{"compound": "sillenite Bi12GeO20 (100) on a SiC (100) (F-43m) substrate", "method": "r2SCAN+rVV10 with HSE06 band edges", "remark": "this method missed its lab check", "conduction offset (film less substrate) [eV]": -0.36}
{"compound": "orthorhombic SrHfO3 (010) on a matlockite-type PbBrF (001) substrate", "method": "r2SCAN+rVV10 with HSE06 band edges", "conduction offset (film less substrate) [eV]": 4.05}
{"compound": "monoclinic Bi2O3 (010) on a hexagonal AlN (11-20) substrate", "method": "r2SCAN+rVV10 with HSE06 band edges", "remark": "this method missed its lab check", "conduction offset (film less substrate) [eV]": -2.31}
{"compound": "zinc-blende ZnTe (110) on an orthorhombic PdSe2 (001) substrate", "method": "r2SCAN+rVV10 with HSE06 band edges", "conduction offset (film less substrate) [eV]": 1.02}
{"compound": "tetragonal AlGaAs2 (001) [zincblende (100)] on a tetragonal AgAuF4 (100) substrate", "method": "r2SCAN+rVV10 with HSE06 band edges", "remark": "this method missed its lab check", "conduction offset (film less substrate) [eV]": 0.93}
{"compound": "tetragonal Ba2SnO4 (001) on a cubic CsPbF3 (100) substrate", "method": "r2SCAN+rVV10 with HSE06 band edges", "remark": "this method missed its lab check", "conduction offset (film less substrate) [eV]": 0.49}
{"compound": "α-BiNbO4 (010) on a cubic AlP (110) substrate", "method": "r2SCAN+rVV10 with HSE06 band edges", "remark": "this method missed its lab check", "conduction offset (film less substrate) [eV]": 0.28}
{"compound": "cubic SiGe (110) on a tetragonal CuAlSe2 (110) substrate", "method": "HSE06", "remark": "not checked against measurements", "conduction offset (film less substrate) [eV]": -0.21}